Computed values

Task: estimate the DFT-r2SCAN result for a (10-11) slab of rhombohedral ZnCr3S6O24 (space group R3, No. 146) (outermost layer O (out of SO), subsurface Zn, O, S (out of SO) and O and, on the other side, outermost layer O (out of SO), subsurface S (out of SO) and 2 O).
Answer: mean E_surf 0.65 J m-2 and half the trace of the mean surface stress tensor (tensile positive) -0.3 N/m

Task: estimate the r2SCAN+U result for the (11-20) surface of LaCrO3 (space group R-3c) (ending in 2 O over O).
Answer: surface formation energy 1.50 J m-2

Task: estimate the r2SCAN+rVV10 result for a (100) slab of cubic cesium antimonide (outermost layer a half layer of Cs, subsurface CsSb, from the bulk band edges) (remark: The ionisation energy lies outside the usual range, so it may be wrong).
Answer: E_vac − E_VBM 1.60 eV
When Cs3Sb (phase not stated) is measured, the ionisation energy is 2 eV (sum of gap and electron affinity).

Q: What does r2SCAN+rVV10 give for rhombohedral Ba-Au-Al compound Ba2AuAl (space group R3m, No. 160)?
A: The magnetic moment is 0.16 μB/atom.

Task: estimate the r2SCAN with HSE06 band edges result for a Bi interstitial in δ-bismuth triborate.
Answer: number of unpaired spins in charge state +5 0.00, number of unpaired spins in charge state +4 1, number of unpaired spins in charge state +3 0.00, number of unpaired spins in charge state +1 0.00, number of unpaired spins in charge state 0 1 and number of unpaired spins in charge state -1 0.00

Task: estimate the r2SCAN with HSE06 band edges result for a substitutional C impurity at the O site in rhombohedral indium tungsten oxide (In6WO12) (space group R-3, No. 148) (18f site at (0.02, 0.18, 0.88), most favorable growth conditions for the defect) (remark: further charges may be stable).
Answer: defect formation energy at the valence band maximum (q = +4) -7.44 eV

Task: estimate the DFT-r2SCAN result for a (001) slab of tetragonal calcium cobalt germanide (CaCo2Ge2) (space group I4/mmm, No. 139) (outermost layer Ca, subsurface Ge).
Answer: work function Φ 2.67 eV

Q: What does DFT-r2SCAN give for a neutral vacant Ir site in orthorhombic Nb-W-Ir compound Nb3WIr4 (space group Pmmm, No. 47) (1f site (0.5, 0.5, 0), under Ir-rich conditions)?
A: The unrelaxed defect formation energy is 3.56 eV and the change in net magnetisation is 0.0 μB.

Q: What does DFT-r2SCAN give for a small electron polaron in spinel tin nitride (remark: no self-trapped carrier was found)?
A: The self-trapping energy is 0.00 eV.

Task: estimate the DFT-HSE06 result for C interstitial migration in monoclinic zirconia (space group P21/c, No. 14) (monoclinic, charge state -2).
Answer: (1 0 0) in-plane migration barrier 1.99 eV

Task: estimate the DFT-r2SCAN result for a (11-20) slab of hexagonal thallium molybdenum selenide (TlMo3Se3) (space group P63/m, No. 176) (outermost layer Se (out of MoSe), subsurface Se, Mo (out of MoSe) and Se).
Answer: Δz of surface Se (positive away from the slab center) -0.02 Å

Task: estimate the DFT-r2SCAN result for the (101) surface of In6S7 (space group P21/m) (ending in half a plane of In over S).
Answer: Δz of surface In (positive away from the slab center) -0.82 Å

Task: estimate the r2SCAN with HSE06 band edges result for a Lu interstitial in orthorhombic Lu3B5O12 (space group Pmna, No. 53).
Answer: emission FWHM at 300 K for hole capture in charge state +2 0.69 eV

Q: What does DFT-r2SCAN give for a (103) slab of stannite copper manganese tin selenide (outermost layer Cu, subsurface Se and Sn and, on the other side, outermost layer Se, subsurface Mn)?
A: The mean E_surf is 0.49 J m-2 and the half the trace of the mean surface stress tensor (tensile positive) is 0.4 N/m.

Task: estimate the DFT-r2SCAN result for a (0001) slab of rhombohedral Ti2CO (space group R3m, No. 160) (outermost layer O, subsurface Ti and, on the other side, outermost layer Ti, subsurface C).
Answer: mean E_surf 2.26 J m-2 and half the trace of the mean surface stress tensor (tensile positive) -1.8 N/m

Q: What does r2SCAN with HSE06 band edges give for a vacant O site in tetragonal GaSr2SbO6 (space group I4/m, No. 87) (Wyckoff position 4e at (0, 0, 0.25)) (remark: further charges may be stable)?
A: The emission FWHM at 300 K for hole capture in charge state +1 is 0.68 eV.

Q: What does r2SCAN+rVV10 give for TlGa2PaCl8 (space group P2/m)?
A: The dNN(Pa–Cl) is 2.52 Å, the dNN(Ga–Cl) is 2.61 Å and the dNN(Tl–Cl) is 3.18 Å.

Q: What does DFT-r2SCAN give for the (011) surface of Sc3Ir4Al (space group Pmmm) (ending in half a plane of ScIr over ScIr and ScIr)?
A: The work function Φ is 3.33 eV.

Q: What does DFT-HSE06 give for a (001) slab of monoclinic Mn2SiP4O14 (space group C2/c, No. 15) (outermost layer O, subsurface O and P, from the bulk band edges)?
A: The CBM depth below vacuum is 2.94 eV.

Task: estimate the r2SCAN+rVV10 with HSE06 band edges result for a vacant Ge site in rhombohedral GST124 (space group R3m, No. 160) (remark: further charges may be stable).
Answer: (0/1-) CTL above the VBM 0.00 eV, (0/1-) CTL below the CBM 0.40 eV, (1-/2-) CTL above the VBM 0.00 eV and (1-/2-) CTL below the CBM 0.40 eV

Task: estimate the DFT-HSE06 result for a pair made of a substitutional Mg impurity at the Hf site and a substitutional La impurity at the Zr site in monoclinic ordered Hf0.5Zr0.5O2 (space group Pc, No. 7) (long-range-ordered alloy) (remark: the host may rearrange around La_Zr–Mg_Hf(+1); the host may rearrange around La_Zr–Mg_Hf(0)).
Answer: (1+/0) CTL above the VBM 0.67 eV and (1+/0) CTL below the CBM 4.92 eV

Q: What does DFT-HSE06 give for a (100) slab of orthorhombic titanium tin oxide (TiSn7O16) (space group Immm, No. 71) (outermost layer 4 O, subsurface TiSn7O8, from the bulk band edges)?
A: The CBM depth below vacuum is 5.66 eV.

Q: What does DFT-HSE06 give for Mg on Tb's site in Tb3WO6(BO3) (space group P63) (remark: 4f levels left out)?
A: The (1+/1-) CTL above the VBM is 1.25 eV and the (1+/1-) CTL below the CBM is 3.62 eV.

Q: What does DFT-r2SCAN give for a (001) slab of orthorhombic Mg-Au compound Mg2Au (space group Pnma, No. 62) (outermost layer Mg, subsurface Au)?
A: The surface formation energy is 1.00 J m-2.

Q: What does DFT-r2SCAN give for the (001) surface of MnAlGe (space group Pnma) (ending in Al over Ge)?
A: The local magnetic moment of the topmost Mn atoms is 3.29 μB.

Q: What does DFT-r2SCAN give for a random solid solution of (Y0.35Sc0.65)2Si2O7 (space group C2/m, No. 12) (remark: The cell didn't keep the structure that is given, since the atoms of one kind of site moved 0.12 Å together, so its values are those of a distorted form)?
A: The volume is 12.0 Å^3/atom.

Q: What does DFT-r2SCAN give for a dilute Ga solute in TiSi (space group Cmcm) (remark: it replaces Si)?
A: The enthalpy of solution at saturation is 0.11 eV and the volume change is 2.8 Å³ per solute atom.

Q: What does r2SCAN+rVV10 give for a (0001) slab of hexagonal potassium zinc antimonide (KZnSb) (space group P63/mmc, No. 194) (outermost layer a half layer of K, subsurface ZnSb) (remark: The ionisation energy lies outside the usual range, so it may be wrong)?
A: The Δz of surface K (positive away from the slab center) is -0.35 Å.

Task: estimate the DFT-r2SCAN result for a (110) slab of tetragonal InCu2BSe4 (space group I-4, No. 82) (outermost layer Se, subsurface CuIn, from the bulk band edges).
Answer: CBM depth below vacuum 4.11 eV

Q: What does DD-RSH-CAM give for a substitutional Al impurity at the Si site in tetragonal HgCuAgSiS4 (space group I-4, No. 82)?
A: The (0/1-) CTL above the VBM is 0.90 eV and the (0/1-) CTL below the CBM is 1.00 eV.

Task: estimate the DFT-r2SCAN result for a (110) slab of orthorhombic barium aluminum sulfide (BaAl4S7) (space group Pmn21, No. 31) (outermost layer Al, subsurface S).
Answer: calculated band gap at the surface 2.86 eV

Task: estimate the DFT-r2SCAN result for a (100) slab of tetragonal Ni-Pt compound Ni3Pt (space group P4/mmm, No. 123) (outermost layer NiPt, subsurface 2 Ni and, on the other side, outermost layer 2 Ni, subsurface NiPt).
Answer: mean E_surf 2.19 J m-2 and half the trace of the mean surface stress tensor (tensile positive) 1.1 N/m